Simulation summary

Q: What does SOGGA give for A15 Mo3Sn [Pm-3n, cubic]?
A: The Hill-averaged Poisson ratio is 0.291, the polycrystalline longitudinal elastic wave velocity vl is 6.162 km s⁻¹, the transverse elastic wave velocity in the polycrystal is 3.347 km s⁻¹ and the Debye temperature ΘD from the average sound velocity is 440.1 K.